We ran r²SCAN on neutral W on the Ge site in tungsten germanide W3Ge (#223) (32-atom cell, W-rich growth conditions) and found that its formation energy is 0.82 eV. When Hf2WSi3C6 (P3m1) is calculated with r²SCAN, the lattice constant a is 3.260 Å and the lattice constant c is 16.39 Å. We ran LDA on Ca2N2I (010) (#15) (8.1 Å thin film) and found that its ionization energy is 3.00 eV. We ran PBEsol on the scandium zirconium nitride Sc3Zr2N4 (#166) and found that its elastic constant C33 is 297.8 GPa, its elastic constant C44 is 56.73 GPa, its Poisson's ratio (Hill average) is 0.265, its longitudinal speed of sound in a polycrystal is 7.471 km/s, its transverse speed of sound in a polycrystal is 4.223 km/s and its elastic Debye temperature is 596.6 K. When a Se-for-O substitution in Ra2ScSbO6 (#225) (16.7% Se doping) is calculated with HSE06, the calculated widest gap near the Fermi level is 2.172 eV and the calculated gap between filled and empty levels is 2.172 eV. When the (100) surface plane of Fe-Co-Ni compound Fe4Co4Ni5 (#87) (13.4 Å thin film) is calculated with r²SCAN, the surface energy is 2.62 J/m2. We ran vdW-DF-C09 on the (001) surface of IrBi2 (C2/m) (11.7 Å film) (remark: doubtful: it includes the strain energy of another functional's geometry) and found that its surface energy is 0.88 J/m2. When the tantalum tungsten silicide TaWSi4 (#123) is calculated with r²SCAN, the volume is 13.9 Å³/atom. When a neutral vacancy on the Pt sublattice (site 3 of 4) in strontium platinum zinc antimonide SrPt4ZnSb (#2) (42 atoms per supercell) is calculated with r²SCAN, the density of states within about 0.4 eV of the Fermi level is 0.343 states/eV per atom. We ran PBEsol on Hf12Te3S (P1) and found that its density of states within about 0.4 eV of the Fermi level is 0.693 states/eV per atom and its energy of mixing from Hf3Te and Hf3S in the I-4 structure is 20.22 meV/atom. We ran vdW-DF2 on GaAl3AsP2Bi (Cm) and found that its formation energy is -0.45 eV/atom. When the (110) surface of InSb-IV (Cmcm) (8.7 Å film) is calculated with r2SCAN+rVV10 (remark: doubtful: the cells may differ in a second way, such as a distortion that only some of them made, so their differences needn't come from the stated change), the work function is 4.56 eV. Experimentally, InSb (F-43m) has a work function of 4.75 eV (single crystal, (110) face, n-type). We ran PBEsol on a neutral vacancy on the F sublattice (next to 1 V) in rubidium vanadium fluoride Rb2VF4 (#139) (28 atoms per supercell, pure elements as reference) and found that its formation energy is 5.92 eV. We ran r²SCAN on the (11-20) surface of CuPt-ordered In2PAs (R3m) (8.5 Å film) and found that its mean distance to the nearest neighbour is 2.556 Å, its distance between the film's outermost nuclei is 7.074 Å and its shortest distance between two atoms is 2.522 Å. When the (10-10) surface plane of Ti-Al compound TiAl2 (#194) (4.4 Å thin film) is calculated with PBEsol, the work function is 4.14 eV. We ran TM on a Cu-for-Ga substitution (6-fold site) in calcium gallium oxide Ca2Ga2O5 (#46) (1 of 8 replaced) (remark: doubtful: it includes the strain energy of another functional's geometry) and found that its substitution energy is 3.85 eV.